Formula & Symmetry & Method & Remark & Result \\
\hline
orthorhombic La₄PdO₈ & Cmmm & r2SCAN & - & volume 14.3 Å³/atom \\
monoclinic Sn₇Si₅ & Pm & PET-MAD-S 1.6 (machine-learned potential) & - & formation energy 0.15 eV/atom \\
trigonal InAlB₂N₄ & P3m1 & PBEsol & - & lowest optical phonon at the zone centre (negative if imaginary) 80.37 cm⁻¹; onset of strong absorption (10 per μm) 3.192 eV; reflectance at 589 nm 19.93 %; refractive index at 589 nm 2.607; extinction coefficient at 589 nm 0.117; refractive index at 193 nm 2.635 \\
rhombohedral Hg₃Zn₂Te₅ & R3̄m & r2SCAN & doubtful: the k-mesh, or the interpolation on it, may be too coarse & density of states within about 0.2 eV of the Fermi level 0.483 states/eV per atom \\